formula & symmetry & method & remark & relative total energy (P4/mmm phase taken as zero) [meV atom⁻¹] \\
\hline
Pb2ZrTiO6 & R3m & DFT (r2SCAN) & - & -39.78 \\
β′-ZnAg & Pm$\bar{3}$m & rSCAN & doubtful: it includes the strain energy of another functional's geometry & 0.41 \\
NaBiS2 & R-3m & DFT (r2SCAN) & - & -94.94 \\
Mg3ZnO4 & R-3m & WC & doubtful: it includes the strain energy of another functional's geometry & 2.52 \\
TiZrCa$_{2}$O$_{6}$ & Fm$\bar{3}$m & SevenNet-l3i5 (machine-learned potential) & - & -17.51 \\